[r2SCAN+rVV10] (0001)-oriented GaN with OH (θ = 0.75) and H₂O (θ = 0.25) on separate top Ga atoms, after Br-for-OH substitution at an areal density of 5.7 × 10¹⁴ cm⁻², 1.05 nm^2 surface supercell (remark: a rebuilt layer, which a real surface needn't reach; the polar slab has an unscreened field; the starting surface has a lower form): mean Bader charge on the unmodified surface, lifted Ga bonded to 1 added Br = 1.74 e, Bader charge after modification (mean), lifted surface Ga bonded to 1 added Br = 1.83 e
[r2SCAN+rVV10] initially bare TiN(100), after replacing 2.8 N per nm² by 2 O each, 0.71 nm² cell (remark: a rebuilt layer, which a real surface needn't reach): mean Bader charge before modification of surface Ti bonded to 1 O of the added atoms = 1.82 e, Q_Bader (mean, after modification) of surface Ti bonded to 1 added O = 1.84 e, average initial length of the Ti–N back bonds left unbroken by the modification, for surface Ti atoms that bond to 1 added O = 2.095 Å, mean Ti–N back-bond length after modification, intact back bonds of surface Ti bonded to 1 added O = 2.077 Å
[r2SCAN+rVV10] rearranged amorphous SiO₂ with free OH groups after adsorption of 0.7 HCl/nm², 1.45 nm^2 surface supercell (remark: a rebuilt layer, which a real surface needn't reach; one patch of a glass that a learned potential made): mean Bader charge before modification of surface Si bonded to 1 Cl of the added atoms = 3.34 e, Q_Bader (mean, after modification) of surface Si bonded to 1 added Cl = 3.28 e, average initial length of the Si–O back bonds left unbroken by the modification, for surface Si atoms that bond to 1 added Cl = 1.635 Å, mean Si–O back-bond length after modification, intact back bonds of surface Si bonded to 1 added Cl = 1.636 Å
[r2SCAN+rVV10] initially bare Si(100), with buckled dimers (p(2×2)), after adsorbing 3.4 F per nm², 1.18 nm² cell: mean Bader charge before modification of surface Si bonded to 1 F of the added atoms = -0.01 e, Q_Bader (mean, after modification) of surface Si bonded to 1 added F = 0.87 e, d_bb(Si–Si), mean over intact back bonds, before modification, surface Si bonded to 1 added F = 2.352 Å, average length of the unbroken Si–Si back bonds after surface modification, for surface Si atoms with 1 added F attached = 2.376 Å
[r2SCAN+rVV10] initially bare (101̄0) surface of wurtzite ZnO, with 1.5 nm⁻² O each replaced by 2 Br, 1.34 nm^2 surface supercell: mean Bader charge before modification of surface Zn bonded to 1 Br of the added atoms = 1.27 e, Q_Bader (mean, after modification) of surface Zn bonded to 1 added Br = 1.24 e, average initial length of the Zn–O back bonds left unbroken by the modification, for surface Zn atoms that bond to 1 added Br = 1.946 Å, mean Zn–O back-bond length after modification, intact back bonds of surface Zn bonded to 1 added Br = 1.943 Å
[r2SCAN+rVV10] β-Si₃N₄ (101̄0) facet taken from the bare state to a loading of 3.0 adsorbed HF per nm², 1.32 nm^2 surface supercell (remark: a rebuilt layer, which a real surface needn't reach): mean Bader charge before modification of surface N bonded to 1 H of the added atoms = -2.28 e, Q_Bader (mean, after modification) of surface N bonded to 1 added H = -2.03 e, average initial length of the N–Si back bonds left unbroken by the modification, for surface N atoms that bond to 1 added H = 1.614 Å, mean N–Si back-bond length after modification, intact back bonds of surface N bonded to 1 added H = 1.698 Å
[r2SCAN+rVV10] Cl adsorbed on clean Pt(110), coverage 18.4 nm⁻², 0.87 nm^2 surface supercell (remark: a rebuilt layer, which a real surface needn't reach; its electronic state is in doubt; r2SCAN+rVV10's magnetism here may be an artefact): mean Bader charge on the unmodified surface, lifted Pt bonded to 4 added Cl = -0.03 e, Bader charge after modification (mean), lifted surface Pt bonded to 4 added Cl = 0.63 e, mean interatomic distance r(Pt–Pt) in the intact back bonds before the surface is modified, for a lifted surface Pt that goes on to bind 4 added Cl = 2.775 Å, average length of the intact Pt–Pt back bonds after surface modification, for a lifted surface Pt bonded to 4 added Cl = 3.379 Å
[r2SCAN+rVV10] surface obtained by adsorbing 1.7 HF per nm² on the bare (111) face of bixbyite-structured In₂O₃, 1.78 nm^2 surface supercell: mean Bader charge before modification of surface In bonded to 1 F of the added atoms = 1.89 e, Q_Bader (mean, after modification) of surface In bonded to 1 added F = 1.99 e, average initial length of the In–O back bonds left unbroken by the modification, for surface In atoms that bond to 1 added F = 2.152 Å, mean In–O back-bond length after modification, intact back bonds of surface In bonded to 1 added F = 2.198 Å
[r2SCAN+rVV10] a rearranged form of amorphous Al2O3 with OH, after adsorbing 0.9 HF per nm², 1.11 nm² cell (remark: a rebuilt layer, which a real surface needn't reach; one patch of a glass that a learned potential made): mean Bader charge before modification of surface Al bonded to 1 F of the added atoms = 2.57 e, Q_Bader (mean, after modification) of surface Al bonded to 1 added F = 2.59 e, average initial length of the Al–O back bonds left unbroken by the modification, for surface Al atoms that bond to 1 added F = 1.834 Å, mean Al–O back-bond length after modification, intact back bonds of surface Al bonded to 1 added F = 1.801 Å
[r2SCAN+rVV10] germanium (100) surface, initially bare with p(2×2) buckled dimers, with 3.1 × 10¹⁴ N atoms/cm² adsorbed, 1.28 nm^2 surface supercell (remark: a rebuilt layer, which a real surface needn't reach): mean Bader charge before modification of surface Ge bonded to 1 N of the added atoms = 0.00 e, Q_Bader (mean, after modification) of surface Ge bonded to 1 added N = 0.59 e, d_bb(Ge–Ge), mean over intact back bonds, before modification, surface Ge bonded to 1 added N = 2.495 Å, average length of the unbroken Ge–Ge back bonds after surface modification, for surface Ge atoms with 1 added N attached = 2.521 Å
[r2SCAN+rVV10] clean RuAl(110) surface after uptake of 1.0 F atoms/nm², 1.00 nm^2 surface supercell (remark: r2SCAN+rVV10's magnetism here may be an artefact): mean Bader charge before modification of surface Ru bonded to 1 F of the added atoms = -1.83 e, Q_Bader (mean, after modification) of surface Ru bonded to 1 added F = -1.52 e, average initial length of the Ru–Al back bonds left unbroken by the modification, for surface Ru atoms that bond to 1 added F = 2.577 Å, mean Ru–Al back-bond length after modification, intact back bonds of surface Ru bonded to 1 added F = 2.608 Å
[r2SCAN+rVV10] AlN(10-10), with one OH on each top Al and one H on each top N, after adsorbing 8.6 HF per nm², 0.93 nm^2 surface supercell (remark: a rebuilt layer, which a real surface needn't reach; the starting surface has a lower form): mean Bader charge on the unmodified surface, lifted Al bonded to 4 added F = 2.52 e, Bader charge after modification (mean), lifted surface Al bonded to 4 added F = 2.62 e